Simulation summary

We ran rSCAN on the neutral Pt vacancy in cubic PtFe4Hf [#216] (24-atom supercell, referenced to the pure elements) (remark: doubtful: it includes the strain energy of another functional's geometry) and found that its E_f is 4.1 eV. When the neutral Ga vacancy in hexagonal GaBa [#194] (supercell size: 24 atoms, chemical potential limit: Ba-rich) is calculated with optB88-vdW (remark: doubtful: it includes the strain energy of another functional's geometry), the E_f is -0.2 eV.